Computed values

1. amorphous mixed oxide of indium, gallium and zinc in the atomic proportions 4:2:3, O atom (bonded to 1 Ga and 2 Zn; 3.10 Å from the defect) at an O vacancy holding one H (charge +1; as H on metal; the missing O was bonded to 2 In and 2 Zn; nearest metals Zn at 1.8 Å, Zn at 1.9 Å, In at 2.0 Å, In at 2.6 Å and In at 3.7 Å): LAK on r²SCAN geometries (remark: such values missed their lab check; a learned potential made the glass) electric quadrupole coupling constant C_Q of the O-17 nucleus 4.62 MHz
2. amorphous mixed oxide of indium, gallium and zinc in the atomic proportions 1:4:1, O atom (of a hydroxyl; neighbours Ga at 1.86 Å (which has 4 O), Ga at 1.96 Å (5 O); H at 0.989 Å; 0.99 Å from the defect) at interstitial H (charge -1; as a hydroxyl; nearest metals Ga at 2.4 Å, Ga at 2.4 Å, Ga at 2.4 Å, Ga at 2.5 Å and Ga at 2.8 Å): DFT-r2SCAN (remark: such values missed their lab check; a learned potential made the glass; it may ionize in a larger cell; metals trap two of the electrons, and in HSE06 such forms are almost never as stable as charge +1) electric quadrupole coupling constant C_Q of the O-17 nucleus 5.34 MHz, electric-field-gradient (EFG) asymmetry η 0.78
3. amorphous In-Ga-Zn oxide (In:Ga:Zn = 2:1:1), O atom (bonded to 3 In and 1 Zn; 3.80 Å from the defect) at interstitial H (charge +1; as a hydroxyl; nearest metals Zn at 2.2 Å, Ga at 2.4 Å, Zn at 2.4 Å, In at 2.6 Å and In at 2.8 Å): HSE06 on r²SCAN geometries (remark: such values missed their lab check; a learned potential made the glass) electric quadrupole coupling constant C_Q of the O-17 nucleus -4.31 MHz
4. amorphous oxide of In and Ga in the atomic ratio 3:1, O atom (bonded to 2 In and 1 Ga; 3.91 Å from the defect) at interstitial H (charge -1; as H on metal; nearest metals In at 1.8 Å, In at 2.0 Å, Ga at 3.3 Å, Ga at 3.4 Å and Ga at 3.5 Å): HSE06 on r²SCAN geometries (remark: such values missed their lab check; a learned potential made the glass; usually not the lowest form at this charge; includes a lasting rearrangement of the glass) electric quadrupole coupling constant C_Q of the O-17 nucleus 5.50 MHz
5. amorphous oxide of Ga and Zn in the atomic ratio 2:1, O atom (bonded to 2 Ga and 1 Zn at 1.82 to 2.00 Å), melt-quench model no. 1, without defects: DFT-r2SCAN (remark: such values missed their lab check; a learned potential made the glass) electric quadrupole coupling constant C_Q of the O-17 nucleus 4.90 MHz, electric-field-gradient (EFG) asymmetry η 0.72
6. low-density amorphous structure of InGaZnO4 at 5.24 grams per cubic centimetre, O atom (bonded to 1 In, 1 Ga and 2 Zn at 1.87 to 2.21 Å), melt-quench model no. 2, without defects: DFT-r2SCAN (remark: such values missed their lab check; a learned potential made the glass) electric quadrupole coupling constant C_Q of the O-17 nucleus 3.26 MHz, electric-field-gradient (EFG) asymmetry η 0.86
7. amorphous In-Ga-Zn oxide (In:Ga:Zn = 1:1:4), O atom (bonded to 3 In and 1 Ga; 2.67 Å from the defect) at an O vacancy (charge 0; the missing O was bonded to 1 In, 1 Ga and 1 Zn; nearest metals In at 1.9 Å, Zn at 2.0 Å, Ga at 2.0 Å, Zn at 3.2 Å and Zn at 3.3 Å): DFT-r2SCAN (remark: such values missed their lab check; a learned potential made the glass; it may ionize in a larger cell) electric quadrupole coupling constant C_Q of the O-17 nucleus -3.41 MHz, electric-field-gradient (EFG) asymmetry η 0.55
8. amorphous mixed oxide of indium, gallium and zinc in the atomic proportions 2:2:1, O atom (bonded to 3 In and 1 Zn at 1.99 to 2.25 Å), melt-quench model no. 5, without defects: r²SCAN with semicore states (remark: such values missed their lab check; a learned potential made the glass) electric quadrupole coupling constant C_Q of the O-17 nucleus 2.57 MHz
9. amorphous mixed oxide of indium, gallium and zinc in the atomic proportions 10:1:1, O atom (bonded to 4 In; 3.00 Å from the defect) at an O vacancy (charge 0; the missing O was bonded to 3 In; nearest metals In at 1.4 Å, In at 2.1 Å, In at 2.2 Å, In at 3.2 Å and In at 3.6 Å): LAK on r²SCAN geometries (remark: such values missed their lab check; a learned potential made the glass) electric quadrupole coupling constant C_Q of the O-17 nucleus -1.27 MHz
10. amorphous mixed oxide of indium, gallium and zinc in the atomic proportions 5:1:6, O atom (bonded to 3 In and 1 Zn; 3.18 Å from the defect) at interstitial H (charge -1; as a hydroxyl; nearest metals Zn at 2.3 Å, Zn at 2.4 Å, Zn at 2.8 Å, Zn at 2.8 Å and In at 2.8 Å): HSE06 on r²SCAN geometries (remark: such values missed their lab check; a learned potential made the glass; it may ionize in a larger cell; metals trap two of the electrons, and in HSE06 such forms are almost never as stable as charge +1; includes a lasting rearrangement of the glass) electric quadrupole coupling constant C_Q of the O-17 nucleus -1.68 MHz
11. amorphous mixed oxide of indium, gallium and zinc in the atomic proportions 2:1:3, O atom (bonded to 1 In, 1 Ga and 1 Zn; 2.89 Å from the defect) at an O vacancy holding one H (charge +1; as H on metal; the missing O was bonded to 2 In, 1 Ga and 1 Zn; nearest metals In at 2.1 Å, In at 2.3 Å, Ga at 2.3 Å, Zn at 3.0 Å and Zn at 3.4 Å): LAK on r²SCAN geometries (remark: such values missed their lab check; a learned potential made the glass) electric quadrupole coupling constant C_Q of the O-17 nucleus 4.37 MHz
12. amorphous mixed oxide of indium, gallium and zinc in the atomic proportions 1:1:2, O atom (bonded to 1 In, 1 Ga and 1 Zn; 2.87 Å from the defect) at an O vacancy (charge 0; the missing O was bonded to 2 Ga and 1 Zn; nearest metals Ga at 1.6 Å, Ga at 1.6 Å, Zn at 2.4 Å, Zn at 3.2 Å and Zn at 3.6 Å): LAK on r²SCAN geometries (remark: such values missed their lab check; a learned potential made the glass) electric quadrupole coupling constant C_Q of the O-17 nucleus -2.96 MHz
13. amorphous oxide of In and Ga in the atomic ratio 1:5, O atom (bonded to 2 In and 2 Ga; 3.07 Å from the defect) at interstitial H (charge -1; as H on metal; nearest metals Ga at 1.6 Å, Ga at 2.0 Å, Ga at 2.4 Å, In at 3.1 Å and Ga at 3.2 Å): DFT-r2SCAN (remark: such values missed their lab check; a learned potential made the glass; usually not the lowest form at this charge; the sign means little, as η is near 1) electric quadrupole coupling constant C_Q of the O-17 nucleus -1.66 MHz, electric-field-gradient (EFG) asymmetry η 0.97
14. amorphous In-Ga oxide (In:Ga = 2:1), O atom (bonded to 4 In; 3.03 Å from the defect) at an O vacancy (charge 0; the missing O was bonded to 3 In and 1 Ga; nearest metals In at 1.7 Å, In at 2.0 Å, Ga at 2.2 Å, In at 2.7 Å and Ga at 3.3 Å): LAK on r²SCAN geometries (remark: such values missed their lab check; a learned potential made the glass; includes a lasting rearrangement of the glass) electric quadrupole coupling constant C_Q of the O-17 nucleus 1.01 MHz
15. amorphous oxide of In and Zn in the atomic ratio 1:5, O atom (bonded to 4 Zn at 1.87 to 2.11 Å), melt-quench model no. 1, without defects: r²SCAN with semicore states (remark: such values missed their lab check; a learned potential made the glass) electric quadrupole coupling constant C_Q of the O-17 nucleus -2.49 MHz
16. amorphous In-Ga oxide (In:Ga = 1:1), O atom (bonded to 2 In and 2 Ga at 1.93 to 2.15 Å), defect-free, quenched sample 1: r²SCAN with semicore states (remark: such values missed their lab check; a learned potential made the glass) electric quadrupole coupling constant C_Q of the O-17 nucleus -1.82 MHz
17. amorphous mixed oxide of indium, gallium and zinc in the atomic proportions 3:1:2, O atom (bonded to 2 In and 2 Zn; 3.08 Å from the defect) at an O vacancy (charge 0; the missing O was bonded to 1 In, 1 Ga and 2 Zn; nearest metals Ga at 1.8 Å, Zn at 1.9 Å, Zn at 2.4 Å, In at 2.5 Å and In at 3.4 Å): DFT-r2SCAN (remark: such values missed their lab check; a learned potential made the glass) electric quadrupole coupling constant C_Q of the O-17 nucleus 2.18 MHz, electric-field-gradient (EFG) asymmetry η 0.86
18. amorphous mixed oxide of indium, gallium and zinc in the atomic proportions 4:1:1, O atom (of a hydroxyl; neighbours Zn at 2.05 Å (which has 4 O), In at 2.16 Å (6 O), In at 2.16 Å (6 O); H at 1.015 Å; 1.01 Å from the defect) at interstitial H (charge +1; as a hydroxyl; nearest metals Zn at 2.2 Å, Zn at 2.3 Å, In at 2.7 Å, In at 2.7 Å and In at 2.8 Å): HSE06 on r²SCAN geometries (remark: such values missed their lab check; a learned potential made the glass; includes a lasting rearrangement of the glass) electric quadrupole coupling constant C_Q of the O-17 nucleus -3.80 MHz, electric-field-gradient (EFG) asymmetry η 0.25
19. amorphous mixed oxide of indium, gallium and zinc in the atomic proportions 1:3:6, O atom (bonded to 1 In and 3 Zn; 3.54 Å from the defect) at an O vacancy (charge +2; the missing O was bonded to 1 Ga and 3 Zn; nearest metals Zn at 2.1 Å, Ga at 2.3 Å, Zn at 2.5 Å, Zn at 2.6 Å and Zn at 3.1 Å): LAK on r²SCAN geometries (remark: such values missed their lab check; a learned potential made the glass; includes a lasting rearrangement of the glass; the sign means little, as η is near 1) electric quadrupole coupling constant C_Q of the O-17 nucleus 2.84 MHz
20. amorphous oxide of In and Zn in the atomic ratio 1:2, O atom (bonded to 1 In and 3 Zn at 1.99 to 2.20 Å) (the lower in coupling of 2 such), melt-quench model no. 1, without defects: LAK on r²SCAN geometries (remark: such values missed their lab check; a learned potential made the glass) electric quadrupole coupling constant C_Q of the O-17 nucleus 2.21 MHz
21. amorphous oxide of Ga and Zn in the atomic ratio 1:1, O atom (of a hydroxyl; neighbours Zn at 1.95 Å (which has 4 O), Zn at 1.95 Å (4 O), Zn at 2.35 Å (4 O); H at 0.970 Å; 0.97 Å from the defect) at interstitial H (charge +1; as a hydroxyl; nearest metals Zn at 2.3 Å, Zn at 2.4 Å, Zn at 2.5 Å, Zn at 2.8 Å and Zn at 3.2 Å): DFT-r2SCAN (remark: such values missed their lab check; a learned potential made the glass) electric quadrupole coupling constant C_Q of the O-17 nucleus -6.47 MHz, electric-field-gradient (EFG) asymmetry η 0.61
22. amorphous Ga2O3, O atom (bonded to 2 Ga; to 3 Ga without the defect; 1.92 Å from the defect) at interstitial H (charge +1; as a hydroxyl; nearest metals Ga at 2.4 Å, Ga at 2.5 Å, Ga at 2.7 Å, Ga at 3.1 Å and Ga at 3.3 Å): LAK on r²SCAN geometries (remark: such values missed their lab check; a learned potential made the glass; includes a lasting rearrangement of the glass) electric quadrupole coupling constant C_Q of the O-17 nucleus 5.26 MHz
23. amorphous mixed oxide of indium, gallium and zinc in the atomic proportions 5:1:3, O atom (bonded to 4 In at 2.13 to 2.30 Å), melt-quench model no. 2, without defects: DFT-r2SCAN (remark: such values missed their lab check; a learned potential made the glass) electric quadrupole coupling constant C_Q of the O-17 nucleus -2.78 MHz, electric-field-gradient (EFG) asymmetry η 0.42
24. amorphous mixed oxide of indium, gallium and zinc in the atomic proportions 1:2:1, O atom (bonded to 2 In, 1 Ga and 1 Zn at 1.92 to 2.22 Å), melt-quench model no. 3, without defects: LAK on r²SCAN geometries (remark: such values missed their lab check; a learned potential made the glass) electric quadrupole coupling constant C_Q of the O-17 nucleus 1.40 MHz
25. amorphous mixed oxide of indium, gallium and zinc in the atomic proportions 2:3:1, O atom (bonded to 1 In, 1 Ga and 1 Zn at 1.82 to 2.13 Å), melt-quench model no. 2, without defects: HSE06 on r²SCAN geometries (remark: such values missed their lab check; a learned potential made the glass) electric quadrupole coupling constant C_Q of the O-17 nucleus 4.10 MHz
26. amorphous mixed oxide of indium, gallium and zinc in the atomic proportions 3:1:1, O atom (bonded to 2 In and 1 Ga; 3.39 Å from the defect) at interstitial H (charge +1; as a hydroxyl; nearest metals Ga at 2.5 Å, Zn at 2.6 Å, In at 2.7 Å, In at 2.9 Å and In at 3.1 Å): DFT-r2SCAN (remark: such values missed their lab check; a learned potential made the glass) electric quadrupole coupling constant C_Q of the O-17 nucleus 4.58 MHz, electric-field-gradient (EFG) asymmetry η 0.44
27. amorphous In2O3, O atom (bonded to 4 In at 2.05 to 2.20 Å), melt-quench model no. 1, without defects: DFT-r2SCAN (remark: such values missed their lab check; a learned potential made the glass) electric quadrupole coupling constant C_Q of the O-17 nucleus 3.06 MHz, electric-field-gradient (EFG) asymmetry η 0.84